According to HSE06@PBE, ordered Ga₀.₅Al₀.₅As in Cm (P1 order) has a calculated band gap of 1.57 eV.
According to PBE0@PBE, wurtzite gallium(III) nitride (at 2.5 GPa) has a calculated band gap of 3.69 eV. Experiment gives GaN (wurtzite, P63mc) at ambient pressure a band gap of 3.5 eV (300 K).